First-principles data

clean Cu(111), reaction NMe2* → MeN=CH2* + H* (ligand's decomposition on a metal; following HNMe2 → NMe2* + H), lateral cell area of 0.88 nm² by transition-state theory on RPBE//r2SCAN+rVV10 => log10 of the rate constant in s⁻¹ at 100 °C 2.0, log10 of the rate constant in s⁻¹ at 200 °C 4.4, log10 of the rate constant in s⁻¹ at 300 °C 6.0, log10 of the rate constant in s⁻¹ at 400 °C 7.1
Ti(0001) with 7.6 F/nm² on the terrace, etch step *TiF3 + *F → TiF4(g) (the Ti is an adatom, and takes F from the terrace), A = 1.19 nm² per surface cell by transition-state theory on RPBE//r2SCAN+rVV10 (remark: not checked against measurements; a higher saddle may lie on the way; its electronic state is in doubt; r2SCAN+rVV10's magnetism here may be an artefact; the products lie above the transition state) => log10 of the rate constant for crossing the barrier (in s⁻¹) at 25 °C -2.3, log10 of the rate constant for crossing the barrier (in s⁻¹) at 250 °C 4.2, log10 of the rate constant for crossing the barrier (in s⁻¹) at 600 °C 7.7
β-Si<sub>3</sub>N<sub>4</sub>(0001) surface with 6.0 F atoms and 6.0 NH groups per nm², etch step (*N)2(*NH)SiF + HF(g) + H2O(g) → (*N)(*NH)SiF2 + *NH + H2O(g) (HF breaking the Si-N back bond (to *N), with H2O as the proton's relay), 1.50 nm² slab model by transition-state theory on rev-vdW-DF2//r2SCAN+rVV10 (remark: r2SCAN+rVV10 missed its lab check on barriers) => log10(k/s⁻¹) for barrier crossing from the adsorbed state at 25 °C -8.2, log10(k/s⁻¹) for barrier crossing from the adsorbed state at 250 °C -0.3, log10(k/s⁻¹) for barrier crossing from the adsorbed state at 600 °C 3.8
Si0.5Ge0.5(100)-(2×1), with one Cl on each dimer atom, etch step (*Ge)(*Si)GeCl2 + Cl(g) → (*Si)GeCl3 + *Ge• (Cl• breaking the Ge-Ge back bond; once the site has reacted with 1 Cl2), at a site where one Ge atom starts bonded to Cl at 2.18, Cl at 2.27, Si at 2.44, Ge at 2.53 Å, 1.22 nm² cell by transition-state theory on HSE06-D3(BJ)//r2SCAN+rVV10 with a CCSD(T) cluster correction (remark: this method missed its lab check on barriers; includes the strain of a crowded layer; one random arrangement of the alloy; semilocal DFT tends to lower or remove radicals' barriers; the saddle may be that of another motion) => log10(k/s⁻¹) from the adsorbed state at 25 °C 11.0
InP(111)A-2×2, otherwise clean, reaction H* + H* → H2(g) (recombinative desorption) at two bonded surface atoms (In-H and P-H), lateral cell area of 1.80 nm² by transition-state theory on RPBE//r2SCAN+rVV10 (remark: r2SCAN+rVV10 missed its lab check on barriers; a higher saddle may lie on the way) => log10 of the rate constant in s⁻¹ at 400 °C 2.3, log10 of the rate constant in s⁻¹ at 550 °C 4.3, log10 of the rate constant in s⁻¹ at 700 °C 5.7
hydroxylated α-Al<sub>2</sub>O<sub>3</sub>(0001) with 5.1 terminal OH and 5.1 bridging OH per nm², reaction O-H* + SiH(NMe2)3 → O-SiH(NMe2)2* + HNMe2 (first ligand exchange), lateral cell area of 1.37 nm² by transition-state theory on HSE06-D3(BJ)//r2SCAN+rVV10 (remark: r2SCAN+rVV10 missed its lab check on barriers; a lower path may exist) => log10(k/s⁻¹) from the adsorbed state at 100 °C -0.3, log10(k/s⁻¹) from the adsorbed state at 200 °C 2.4, log10(k/s⁻¹) from the adsorbed state at 300 °C 4.1, log10(k/s⁻¹) from the adsorbed state at 400 °C 5.4
bare monoclinic HfO2(-111), reaction TaCl5 → TaCl4* + Cl* (dissociative adsorption), 1.31 nm² cell by transition-state theory on RPBE//r2SCAN+rVV10 (remark: r2SCAN+rVV10 missed its lab check on barriers) => log10(k/s⁻¹) from the adsorbed state at 100 °C 5.6, log10(k/s⁻¹) from the adsorbed state at 200 °C 7.1, log10(k/s⁻¹) from the adsorbed state at 300 °C 8.0, log10(k/s⁻¹) from the adsorbed state at 400 °C 8.7
silicon (100) surface in the 2×1 reconstruction with one hydrogen atom at each end of every dimer, etch step (*Si)2(*SiH)SiF + HF(g) + H2O(g) → (*Si)(*SiH)SiF2 + *SiH + H2O(g) (HF breaking the Si-Si back bond, with H2O as the proton's relay; doped with As; As in place of a subsurface Si, two bonds from the site), 1.18 nm² slab model by transition-state theory on rev-vdW-DF2//r2SCAN+rVV10 (remark: r2SCAN+rVV10 missed its lab check on barriers; a lower path may exist; a state is metallic, and so sensitive to the k-mesh; for very heavy doping, and the dopant's effect is uncertain by about 0.1 eV) => log10(k/s⁻¹) for barrier crossing from the adsorbed state at 25 °C -6.5, log10(k/s⁻¹) for barrier crossing from the adsorbed state at 250 °C 1.5, log10(k/s⁻¹) for barrier crossing from the adsorbed state at 600 °C 5.8
clean GaP(110) surface, etch step *GaCl2 + Cl2(g) → *GaCl2-Cl + Cl (on 1 P), where Cl is shared with Ga (Cl2 splitting its Cl-Cl bond; once the site has reacted with 2 Cl2), 1.25 nm² slab model by transition-state theory on HSE06-D3(BJ)//r2SCAN+rVV10 (remark: not checked against measurements; a barrierless path may exist; a higher saddle may lie on the way; a lower path may exist; the molecule first splits at other atoms; the saddle covers only a later part of the step) => log10(k/s⁻¹) for barrier crossing from the start of the reaction path at 25 °C 5.8, log10(k/s⁻¹) for barrier crossing from the start of the reaction path at 250 °C 8.7, log10(k/s⁻¹) for barrier crossing from the start of the reaction path at 600 °C 10.2
otherwise H-covered diamond(110), reaction SiH3* → SiH2* + H* (decomposition of an adsorbed fragment; the group's H moves to a surface C atom that is bonded to its site) at two bonded surface atoms (C-SiH3 and bare C), lateral cell size 1.07 nm² by transition-state theory on HSE06-D3(BJ)//r2SCAN+rVV10 (remark: r2SCAN+rVV10 missed its lab check on barriers; the reference surface relaxed to a lower form) => log₁₀(k/s⁻¹) for barrier crossing at 700 °C 8.1, log₁₀(k/s⁻¹) for barrier crossing at 900 °C 9.0, log₁₀(k/s⁻¹) for barrier crossing at 1100 °C 9.6
OH-covered amorphous SiO<sub>2</sub> (4.1 nm⁻²), etch step (*O)3Si(OH) + HF(g) + NH3(g) → (*O)2SiF(OH) + *OH + NH3(g) (HF breaking the Si-O back bond, with NH3 as the proton's relay), site with one Si atom initially bonded to four O atoms (1.59, 1.61, 1.64, 1.65 Å), 1.45 nm² surface cell by transition-state theory on HSE06-D3(BJ)//r2SCAN+rVV10 (remark: r2SCAN+rVV10 missed its lab check on barriers; one patch of a glass that a learned potential made; one site of one small amorphous model; the surface is metastable, as it has a lower form) => log10(k/s⁻¹) from the adsorbed state at 25 °C -3.4, log10(k/s⁻¹) from the adsorbed state at 250 °C 3.4, log10(k/s⁻¹) from the adsorbed state at 600 °C 7.0
4H-SiC(0001) fully terminated by H on the top-layer Si atoms, one per atom, reaction Si-H* + InMe3 → Si-InMe2* + CH4 (ligand exchange on a hydrogen-ended surface), lateral cell size 0.98 nm² by transition-state theory on HSE06-D3(BJ)//r2SCAN+rVV10 with a CCSD(T) cluster correction (remark: not checked against measurements; on the hexagonally stacked one of this polytype's two terraces) => log10(k/s⁻¹) from the adsorbed state at 300 °C -4.6, log10(k/s⁻¹) from the adsorbed state at 400 °C -2.1